crystal; symmetry; system; functional; remark; surface formation energy [J/m2]
tetragonal In2GaP2As(1 0 0) slab; I-4m2; t_film = 8.2 Å; LDA; doubtful: it includes the strain energy of another functional's geometry; 0.78